First-principles data

reaction of the F⁻ anion with Si(GeH3)(OH)2–GeH3 (model compound for SiGe) that cleaves the Si–Ge linkage in water, 3 additional explicit water molecules, 1 M etchant, associative mechanism by PBE0-D3(BJ)/SMD//B3LYP-D4 (remark: this method missed its lab check; ωB97M-V's barriers for Ge and SiGe are far above those from measured etch rates) → Gibbs energy barrier at 25 °C (largest rise from the reactants or any minimum reached first) 47.5 kJ/mol, log10 of the Eyring rate per bond in s⁻¹ (25 °C, 1 mol/L of etchant) 4.5
indium zinc oxide (amorphous, 1 In per 5 Zn), In atom (neighbours O at 2.07, 2.07, 2.09, 2.12 and 2.50 Å; nearest metal Zn at 3.13 Å; 3.57 Å from the defect) at interstitial H (charge 0; as H on metal; nearest metals Zn at 1.7 Å, Zn at 1.7 Å, Zn at 2.6 Å, Zn at 2.8 Å and Zn at 2.9 Å) by LAK on r2SCAN geometries (remark: a learned potential made the glass; the isotropic part lacks core polarization; this form is never the stable one in HSE06) → isotropic ¹¹⁵In hyperfine coupling -36.2 MHz, principal ¹¹⁵In hyperfine value (smallest in size) -35.5 MHz, principal ¹¹⁵In hyperfine value (middle in size) -36.1 MHz, principal ¹¹⁵In hyperfine value (largest in size) -37.0 MHz
gallium zinc oxide (amorphous, 5 Ga per 1 Zn), Ga atom (neighbours O at 1.86, 1.87 and 1.87 Å; nearest metal Ga at 2.94 Å; 1.53 Å from the defect) with the most spin in its sphere at an O vacancy (charge +1; the missing O was bonded to 2 Ga and 1 Zn; nearest metals Ga at 1.5 Å, Zn at 2.3 Å, Ga at 2.4 Å, Ga at 3.0 Å and Zn at 3.5 Å) by LAK on r2SCAN geometries (remark: not checked against measurements; a learned potential made the glass; the isotropic part lacks core polarization; this form is never the stable one in HSE06) → isotropic ⁶⁹Ga hyperfine coupling 2914 MHz, principal ⁶⁹Ga hyperfine value (smallest in size) 2826 MHz, principal ⁶⁹Ga hyperfine value (middle in size) 2827 MHz, principal ⁶⁹Ga hyperfine value (largest in size) 3090 MHz
amorphous InGaZnO4, O atom (bonded to 1 In and 2 Ga; 3.43 Å from the defect) at interstitial H (charge +1; as a hydroxyl; nearest metals Ga at 2.5 Å, Zn at 2.5 Å, Zn at 2.7 Å, Ga at 2.8 Å and Ga at 3.0 Å) by r²SCAN (remark: not checked against measurements; a learned potential made the glass; includes a lasting rearrangement of the glass; without the cell's charged background, about 0.2 eV higher per unit of positive charge; with the core hole its sign may differ) → initial-state O 1s binding-energy shift (relative to its element's mean in the defect-free film) -0.38 eV, initial-state O 1s binding-energy shift (relative to the same atom without the defect) -0.09 eV
F-loss channel forming CoH⁻ in DEA to gaseous CoHF by PBE0-D3(BJ)//ωB97X-D3(BJ) (remark: not checked against measurements; a ground state's spin is unsure) → thermochemical threshold energy at 0 K 4.29 eV
zinc-blende InAs (F-43m), vacancy on In's site, charge -3 by r2SCAN + T-matrix (remark: not checked against measurements; the defect's scattering is probably a little low; a weak resonance can come from the cell's size; the host's gap nearly or wholly closes in this functional; a lower structure may have been missed; this charge state may not be the stable one) → resonant phonon-scattering frequency 2.4 THz
surface reaction Al(CH3CH(CH2)CH3)F(ads) → AlF(ads) + CH3CH(CH2)CH3(ads) on aluminum-terminated RuAl(100) by rev-vdW-DF2 → Al-C distance in the transition state (breaking bond) 2.61 Å, magnitude of the transition state's imaginary frequency (rigid slab) 73 cm-1, net Bader charge on the adsorbate in the transition state -1.26 e, zero-point correction to the forward barrier -0.06 eV
sapphire (Al2O3), germanium atom occupying an aluminum lattice site neighboring a vacancy on the aluminum sublattice, charge +1, spin 3/2, about C3 symmetry, nucleus: O with 3 Al at 1.87 to 1.94 Å, with the most spin, mean of 3 alike by HSE (remark: a state with opposed spins is lower; the ground state is unsure) → net p spin on the atom (in its PAW sphere) 0.644 electrons